First-principles data

| crystal | theory | work of separation W_sep [J m⁻²] | closest atomic contact across the interface [Å] | dipole potential step across the interface [eV] |
|---|---|---|---|---|
| trigonal Ag₂BaS₂(0001)/orthorhombic CsO(010) | r2SCAN+rVV10 | 0.60 | 2.31 | 0.97 |
| orthorhombic SrHfO₃(010)/rhombohedral CuGaO₂(011̄2) | r2SCAN+rVV10 | 1.68 | 1.97 | -1.45 |